- K3Pb2S6Ta in C2/m, #12: r2SCAN+rVV10 average volume per atom 25.6 A^3/atom
- Cl6PaRbTl in P-31c, #163: r2SCAN+rVV10 E_above_hull 43 meV/atom, E_coh per atom 4.05 eV atom⁻¹, volumetric mass density 3.91 g/cm³, SOC-corrected formation energy -2.041 eV atom⁻¹
- GaGeLaPd2 in P4/nmm, #129: DFT (r2SCAN) L* value 77, colour parameter a* 2, b* coordinate in CIELAB colour space 9, C*_ab 10
- Yb4Ni6Al23 in C2/m: DFT (r2SCAN) real permittivity ε′ at 633 nm -0.72, imaginary dielectric function ε_2(633 nm) 26
- Ag2Ca3O14Si4 in C2/c, #15: DFT (r2SCAN) hole effective mass at 4° from the c axis 5.9 m₀, m_h* (4° from a*) 23 m₀, m_h* along b 24 m₀
- Cl5FeGa in C2/c, #15: r2SCAN+U+rVV10 shifted to the HSE06 gap threshold energy for direct absorption of 1 per micrometer 4.09 eV, calculated energy difference ΔE (absorption onset minus band gap) 0.09 eV, threshold energy for direct absorption of 10 per micrometer 4.96 eV, α_direct at λ = 589 nm 0.00 per μm, limiting efficiency of a 0.5-micrometre-thick solar cell based on the direct absorption spectrum 0.0 %
- RhSb5Zr10 in I422, #97: DFT (r2SCAN) 4d-projected local density of states at the Fermi level per eV per zirconium atom 0.83, 4d-projected local density of states at the Fermi level per eV per rhodium atom 0.71, 5s-projected local density of states at the Fermi level per eV per antimony atom 0.010, 5p-projected local density of states at the Fermi level per eV per antimony atom 0.082
- C10H6CdN10O6 in C2/c, #15: r2SCAN+rVV10 K_0 20 GPa
- Bi2Ti4V in I4/mcm, #140: DFT (r2SCAN) interband ε_2 at 3 eV 17, interband ε_2 at 5 eV 8.8
- BaMgS3Zn in Cmcm, #63: DFT (r2SCAN) V_zz(Ba) 2.26 ×10²¹ V/m², Ba quadrupolar asymmetry parameter η_Q 0.18, modulus of the barium nuclear quadrupole coupling e²Qq/h 12.9 MHz, maximum barium nuclear quadrupole resonance (NQR) frequency 6.49 MHz, V_zz(Mg) 0.20 ×10²¹ V/m², Mg quadrupolar asymmetry parameter η_Q 0.95
- F9Fe2Ra2Rb in P1, #1: r2SCAN+U splitting between the top valence band and the next same-spin band 1.76 eV, absolute energy difference between the majority- and minority-spin VBMs 0.06 eV
- Cs3MnCl6 in I4/mmm: hybrid DFT (HSE06) maximum absolute site-projected moment within Mn spheres 3.71 μB
- Cr2Pt9Rh in P4/mmm, #123: DFT (r2SCAN) (remark: metallic, and in good metals electrons carry most of the heat) bulk/shear modulus ratio 2.76, longitudinal sound velocity v_L 4.45 km/s, S-wave velocity V_S 2.20 km/s, average acoustic velocity 2.47 km/s, characteristic Debye temperature Θ 299 K, lower limit of lattice thermal conductivity 0.81 W/(m·K)
- Ba2NiIr3Sn4 in P-4m2: DFT (r2SCAN) first-neighbor distance r(Ir–Sn) 2.65 angstrom, first-neighbor distance r(Ni–Sn) 2.65 angstrom, first-neighbor distance r(Ba–Ni) 3.49 angstrom
- AgGa3Ti5 in P63/mcm, #193: DFT (r2SCAN) (remark: metallic, and in good metals electrons carry most of the heat) bulk/shear modulus ratio 1.82, longitudinal sound velocity v_L 5.77 km/s, S-wave velocity V_S 3.25 km/s, average acoustic velocity 3.61 km/s, characteristic Debye temperature Θ 426 K, lower limit of lattice thermal conductivity 1.1 W/(m·K)
- InIr6Ti5 in Cmmm, #65: DFT (r2SCAN) 3d-projected local density of states at the Fermi level per eV per titanium atom 0.87, 5d-projected local density of states at the Fermi level per eV per iridium atom 0.27, 5s-projected local density of states at the Fermi level per eV per indium atom 0.044, 5p-projected local density of states at the Fermi level per eV per indium atom 0.18